First-principles data

tetragonal PbTiO3, interstitial Zn (Zn_i) by HSE06 (remark: a lower state may be missing; the host's gap is unsure; this method missed its lab check) => (+1/+2) defect level below the bottom of the conduction band 0.41 eV
nickel silicide (Ni2Si) (No. 62), interstitial He (He_i), lowest-energy site, He coordinated by 2 Ni, host Ni pushed off lattice sites by r²SCAN => ħω_min of the three He normal modes (frozen host) 67 meV, intermediate ħω of the three localized He modes in a rigid host lattice 70 meV, highest vibrational mode energy ħω of He (host atoms fixed) 111 meV
magnesium oxide (MgO) (No. 225), Fe dopant on a Mg site (Fe_Mg), charge 0, spin 2, about C2h symmetry, nucleus: Fe with 6 O at 2.12 to 2.15 Å, part of the defect and with the most spin by DD-PBE0 on HSE06 geometries => Voronoi spin population of the atom 3.708 electrons
the reaction AlH3(N(CH3)3)* → AlH2(N(CH3)3)* + H* on Al-terminated Al3Ta(110) precovered with 5.7 I per nm², 1.4 nm² cell by harmonic transition-state theory on r²SCAN+rVV10//rev-vdW-DF2 (remark: the same calculation in rev-vdW-DF2 missed its lab check on clean surfaces' barriers; the layer rearranges into a higher form than its reference, and a lower one may exist; an adsorbed state may be short-lived; may be too fast, as any rise to the separated fragments isn't counted) => 200 °C forward rate constant, log10(k/s⁻¹) 9.3, 300 °C forward rate constant, log10(k/s⁻¹) 9.9, 400 °C forward rate constant, log10(k/s⁻¹) 10.4
mixed adlayer of H2S, SH and H on sphalerite-structure ZnS(110), formed by adsorbing one molecule per top-layer Zn and dissociating a third of the molecules, band of the S-H stretch of SH bonded to Zn (mixed with the free S-H stretch of hydrogen-bonded SH2 bonded to Zn; one mode per cell), cell area 1.2 nm² by PBEsol => average length of the stretching bonds 1.358 Å
HfO2(-111) (monoclinic, hydroxylated, terminal OH 2.3/nm², bridging OH 2.3/nm²), band of the O-H stretch of hydrogen-bonded OH bonded to Hf and In (one mode per cell) at the reacting site after the step O-H* + InMe3 → O-InMe2* + CH4, cell area 1.3 nm² by rev-vdW-DF2 (remark: the product may have lower forms) => average length of the stretching bonds 0.977 Å
amorphous In-Ga-Zn oxide (In:Ga:Zn = 2:1:3), In atom (neighbours O at 2.15, 2.17, 2.23, 2.24 and 2.26 Å; H at 1.74 Å; nearest metal Zn at 3.00 Å; 1.74 Å from the defect) at an O vacancy holding one H (charge -1; as H on metal; the missing O was bonded to 1 In, 1 Ga and 1 Zn; nearest metals Zn at 1.7 Å, Ga at 1.7 Å, In at 2.3 Å, In at 2.8 Å and Zn at 3.2 Å) by r²SCAN (remark: such values missed their lab check, which had only other elements; a learned potential made the glass; it may ionize in a larger cell; metals trap two of the electrons, and in HSE06 such forms are almost never as stable as charge +1) => ¹¹⁵In quadrupolar coupling constant C_Q -335 MHz, electric field gradient asymmetry parameter 0.31
iridium silicide (IrSi) (No. 62), V_Si–P complex, 6 Ir and 2 Si around P, counting Si vacancy formation relative to pure Si, P supplied by PH3 with loss of H2 by PBEsol on rescaled r²SCAN geometries (remark: not checked against measurements) => solution energy without ZPE correction 0.28 eV, energy of dissolution (r2SCAN ZPVE included) 0.11 eV
single-layer AlInSe2Te with the α-In2Se3 structure, layer sequence Se–Al–Te–In–Se from the bottom, polar initial geometry, 4-coordinated metal lower and 6-coordinated metal upper, then relaxed by r²SCAN (remark: not checked against measurements; another form is lower than the polar one) => lattice parameter 4.009 Å, geometric thickness (between the outermost planes of atomic centers) 6.79 Å, central-anion displacement above the metal mid-height 0.291 Å, 2D polarization P_z (+z upward, normal to the layers) -12.38 pC/m, change in electrostatic potential from the vacuum below to the vacuum above -1.398 V
indium aluminum arsenide (InAl3As4) (No. 215), Sc dopant on an Al site (Sc_Al), ordered compound, μ_i set to the pure elements by rev-vdW-DF2 with HSE06 band edges (remark: not checked against measurements) => E_form (E_F at midgap) -0.32 eV, stable charge state q at midgap E_F 0.00 e
zinc indium gallium oxide (ZnInGaO4) (No. 160), B dopant on an O site (B_O), ordered supercell, O site with 3 Ga + 1 Zn neighbours, charge state +3, B relaxed off-site (interstitial–vacancy-like) by r²SCAN + T-matrix (remark: not checked against measurements; the defect's scattering is probably a little low; a charged defect's resonance can depend on the cell's size; the real, disordered material conducts heat much less well; its structure depends on the supercell's size) => lowest phonon scattering resonance frequency (sharp or broad) from phase-shift analysis 2.4 THz
Ge–Ge bond scission by HF2⁻ in water for the germanium model cluster Ge(GeH3)(OH)2–GeH3, microsolvated by 3 extra waters, 1 mol/L etchant, associative route, not the most favorable path found by ωB97M-V/SMD//B3LYP-D4 (remark: this method missed its lab check; ωB97M-V's barriers for Ge and SiGe are far above those from measured etch rates) => maximum Gibbs energy rise from the reactants or any minimum to a later transition state at 25 °C 112.9 kJ mol⁻¹
an O vacancy near the interface of Al2O3/SiO2 on Si(001), 2.2 Å into the amorphous SiO2 from interface 3, the second interface of SiO2 with Al2O3, at a site bonded to 1 Al + 1 Si by HSE06 (remark: one site in one model; one charge is only metastable; this method missed its lab check) => trap energy E_T − E_V for the +1/0 transition, referenced to the Si valence band -1.32 eV, distance of the (+1/0) trap level below E_C of Si 2.44 eV, +1/0 trap level above the valence band edge of amorphous Al2O3 1.85 eV, trap level (+1/0) below E_C of a-Al2O3 3.59 eV, +1/0 trap level above the valence band edge of amorphous SiO2 2.33 eV, trap level (+1/0) below E_C of a-SiO2 5.14 eV
amorphous GeS2, reaction S-S + H2O → S-OH + H-S of one molecule with one S-S bond, mean over 3 typical bonds by rev-vdW-DF2 on r²SCAN+rVV10 geometries (remark: barely checked against measurements; a learned potential made the glass; probably about 0.2 eV too low, to judge by coupled cluster on molecules; many such bonds gave no path) => transition state energy E_TS (referenced to the free gas and pristine glass) 2.23 eV, activation energy relative to the molecule's lowest-energy state next to the bond 2.54 eV
zinc-blende GaAs (F-43m), W on Ga's site, charge +1, spin 1, about Td symmetry, nucleus: As with 4 Ga at 2.45 to 2.46 Å, 4.72 Å from the atom with the most spin, mean of 12 alike by HSE06 (remark: the isotropic part lacks core polarization; in a test radical the isotropic part was over 25% off the all-electron value) => A_iso(⁷⁵As) 2.20 MHz, ⁷⁵As anisotropic hyperfine constant b (A∥ = a + 2b) 0.39 MHz
amorphous In-Ga-Zn-O (In:Ga:Zn = 1:2:1), O atom (bonded to 3 Ga; 3.26 Å from the defect) at an O vacancy holding two H (charge +2; as one H on metal and a hydroxyl; the missing O was bonded to 2 Ga and 1 Zn; nearest metals Ga at 1.7 Å, Zn at 2.1 Å, Ga at 2.9 Å, Ga at 3.1 Å and Zn at 3.3 Å) by LAK on r²SCAN geometries (remark: such values missed their lab check; a learned potential made the glass; includes a lasting rearrangement of the glass) => oxygen-17 quadrupolar coupling C_Q 3.78 MHz
gaseous LaCl3(PMe3), name: trichloro(trimethylphosphine)lanthanum by binary-encounter-Bethe (BEB) theory on G0W0 levels//ωB97X-D3(BJ) (remark: not checked against measurements) => σ_max (total electron-impact ionization) 29.7 Å², electron energy E_max at peak ionization cross section 66 eV
Si3H8* dissociation to SiH3SiHSiH3* + H* on the Ni/Si termination of NiSi(111), EtCp-precovered at 1.9 nm⁻², surface cell area 1.54 nm² by optB88-vdW//rev-vdW-DF2 (remark: the same calculation in rev-vdW-DF2 missed its lab check on clean surfaces' barriers) => activation energy from the adsorbed reactant 0.02 eV, reverse activation energy relative to the separately adsorbed products 1.51 eV, saddle-point energy with respect to the gaseous reactant -0.61 eV
Ni-Al compound Ni2Al3 (No. 164), freestanding [0001]-oriented nanowire, 0.84 nm in diameter,, 20-atom Al12Ni8 repeat unit by r²SCAN (remark: not checked against measurements) => E − E_bulk per atom at 0 K 0.851 eV/atom, surface excess energy based on nominal area at 0 K 2.12 J m⁻²
an extra F atom in amorphous W64B20N16, in one cell, at the highest saddle of the easiest endless path, with nearby atoms W 2.02, W 2.07, W 2.31, W 2.41 Å away, without zero-point energy by RPBE on rescaled r²SCAN geometries (remark: not checked against measurements; a cell of the glass isn't fully settled; the settled glass's own saddles weren't calculated, which makes the barrier unsure; a most stable site has a host atom moved to another place, and a lower one may have been missed; an unconverged hop may be higher; for H in metallic glasses such barriers are mostly above the measured ones; a learned potential made the glass) => energy barrier to diffusion E_diff 2.74 eV
amorphous In-Ga-Zn oxide (In:Ga:Zn = 1:3:6), Zn atom (bonded to 3 O and 1 H; to 4 O without the defect; 1.76 Å from the defect) at an O vacancy holding two H (charge 0; as two H on metals; the missing O was bonded to 1 Ga and 3 Zn; nearest metals Ga at 1.6 Å, Zn at 2.1 Å, Zn at 2.2 Å, Zn at 2.7 Å and Zn at 3.4 Å) by r²SCAN (remark: not checked against measurements; a learned potential made the glass; with the core hole its sign may differ) => Zn 1s BE shift (initial state only) vs. mean Zn BE of the defect-free film 0.68 eV, defect-induced initial-state shift in the Zn 1s binding energy of the same atom 0.65 eV
(101) face of α-cristobalite (SiO2) bearing 4.9 single silanols (≡Si–OH) per square nanometre, reaction O-ZrI3* + NH3 → O-ZrI2(NH2)* + HI (co-reactant's ligand exchange; following O-H* + ZrI4 → O-ZrI3* + HI; the grafted Zr is bonded to one O and one OH of the surface), 1.63 nm² supercell by RPBE//r²SCAN+rVV10 (remark: r2SCAN+rVV10 missed its lab check on barriers) => E_act (adsorbed reactants → TS) 1.79 eV, ΔE‡ relative to separated reactants 1.10 eV, reverse activation energy relative to the adsorbed products 0.52 eV, effective activation barrier E_eff (maximum height of any state above any preceding state, desorption included) 1.79 eV
W at the coincidence interface of Rh(111) with TiN(001), one solute atom per 1.00 nm², matched at 16:11 surface cells, rotated by 4.3°, TiN strained by 2.4% and -0.8% by r²SCAN (remark: this method missed its lab check; an idealized interface, with no sites tried inside the TiN; the host has moments that may be an artifact) => Δ(2γ_int) per solute atom in the Rice-Wang model, solute on the TiN fracture surface (negative = embrittling) 6.45 eV, change in interfacial work of separation ΔW_sep per area, solute on the TiN side after fracture 1.03 J m⁻²
AlN (P63mc), Ni on Al's site at the threading edge (a-type) dislocation, Burgers vector 1/3⟨11-20⟩, line along [0001], glide plane (1-100), core structure: 4 ring, one defect per 10.0 Å of line by HSE06 on r²SCAN geometries (remark: the same calculation in r2SCAN missed its lab check in Si; the clean core has a lower form, which was corrected for; the core shifts or is rebuilt, so it depends on the defects' spacing) => defect–dislocation interaction energy at defect charge q = -1, with attraction counted as positive 1.51 eV, defect–dislocation interaction energy at defect charge q = +1, with attraction counted as positive 2.00 eV, defect–dislocation interaction energy at defect charge q = 0, with attraction counted as positive 1.10 eV
gaseous Zn(NMe2), name: (dimethylamido)zinc by binary-encounter-Bethe (BEB) theory on G0W0 levels//ωB97X-D3(BJ) (remark: this method missed its lab check) => σ_max (total electron-impact ionization) 12.0 Å²
La-for-Hf substitution in amorphous Hf41Si11N48, site average by PBEsol on r²SCAN geometries (remark: not checked against measurements; a learned potential made the glass; some hops end in hardly any well; sites were chosen for an easy hop of the host's atom) => jump barrier into an adjacent hafnium vacancy 1.19 eV, excess activation energy of vacancy-mediated hopping over Hf's own (hop barrier difference less vacancy binding) -1.34 eV
monolayer HfS2 on a polar monolayer of CuGaP2Se6, √3×√3 on 1×1 cells, rotated by 30°, the polar layer strained to fit, as the polar layer's dipole switches from away from HfS2 to toward it by HSE06-D3(BJ) on r²SCAN+rVV10 geometries (remark: not checked against measurements) => electrostatic potential step change, top minus bottom vacuum 0.682 V
F-substituted rutile GeO2 (P42/mnm) ([F] = 1.5×10²¹ cm⁻³, 2.08% of O sites), regularly spaced neutral dopants, constrained to the pristine r2SCAN cell, no SO coupling by TASK on r²SCAN geometries (remark: not checked against measurements) => Fermi velocity relative to that of the undoped band, corrected for supercell zone folding 0.99, spectral weight retained by the unfolded band at E_F 97 %, F band character at E_F 1.0 %, host band weight on the substitution site before doping (at the Fermi surface) 0.9 %
initially bare Si(111), with adatoms and rest atoms (2×2), after adsorbing 2.0 HCl per nm², 1.53 nm² cell by r²SCAN+rVV10 (remark: a rebuilt layer, which a real surface needn't reach; from a provisional projection) => mean ICOHP for Cl-Si pairs where the added Cl binds to 1 Si -7.04 eV, ICOBI_avg (Cl–Si) for added Cl with 1 Cl–Si bonds 0.86
rutile TiO2, Ir dopant on a Ti site (Ir_Ti), charge +3, spin 1, about D2h symmetry, nucleus: O with 1 Ir at 1.88 Å and 2 Ti at 2.09 Å, 1.88 Å from the atom with the most spin, mean of 4 alike by HSE06 (remark: the ground state is unsure) => isotropic part of the ¹⁷O hyperfine tensor -11.3 MHz, uniaxial hyperfine constant b of the oxygen-17 nucleus (A∥ = a + 2b) 12.0 MHz, ¹⁷O C_Q -3.41 MHz, asymmetry parameter η 0.10, Voronoi spin population of the atom 0.277 electrons, s-projected spin magnetization within the atom's PAW sphere 0.005 electrons
In diffusion along the Σ5 (210)[001] symmetric tilt grain boundary in fcc Rh by r²SCAN (remark: this method missed its lab check) => energy change on segregation from the lowest-energy site in bulk Rh (negative if energetically favourable) -0.76 eV
OH⁻ attack on a Si(OH)2F-OSiH3 cluster representing SiO2 with Si–O bond rupture in aqueous medium, 6 additional explicit water molecules, 1 M etchant, associative mechanism by ωB97M-V/C-PCM//B3LYP-D4 (remark: this method missed its lab check) => Gibbs free energy of association of the separated reactants into the reactant complex at 25 °C -32.2 kJ mol⁻¹, free energy of the Si–O bond-forming transition state TS1 relative to the isolated reactants at 25 °C 16.3 kJ mol⁻¹, free energy of intermediate 1 (adduct) at 25 °C with respect to the separated reactants 15.9 kJ mol⁻¹, ΔG(IM2) relative to isolated reactants (adduct, T = 25 °C) 23.3 kJ mol⁻¹, Gibbs energy ΔG at 25 °C of the third intermediate (an adduct) referenced to infinitely separated reactants -32.9 kJ mol⁻¹, ΔG(TS4) vs. separated reactants (Si–O cleavage, 25 °C) 12.2 kJ mol⁻¹